Simulation summary

| formula | space group | case | theory | remark | result |
|---|---|---|---|---|---|
| HfN | Fm-3m | interstitial Pd | optB86b-vdW on r2SCAN geometries | not checked against measurements; it pushes an atom of N off its site | solution energy of Pd relative to bulk Pd 8.65 eV |
| TaN | P-6m2 | Sb on Ta's site, rich limits set by the pure elements or spontaneous vacancies, ignoring other compounds | optB86b-vdW on r2SCAN geometries | not checked against measurements | Sb impurity formation energy in the Ta-rich limit, referenced to bulk Sb 5.70 eV; Sb impurity formation energy in the N-rich limit, referenced to bulk Sb 3.03 eV |
| Ta4N3 | I4/mmm, No. 139 | Ca_Ta, rocksalt superstructure with ordered vacancies, minimum over the inequivalent sites | RPBE on r2SCAN geometries | not checked against measurements | defect formation energy of dissolved Ca, chemical potentials fixed by bulk Ca and bulk Ta 0.03 eV |
| one Fe interstitial in FSG (SiOF) with 7% F | - | q = -1 e, Fermi level in mid-gap, arithmetic mean over the global-minimum sites of the cells | DD-PBE0 on r2SCAN geometries | not checked against measurements; the glass is a bond-switching model | solution energy relative to a free iron atom 3.17 eV |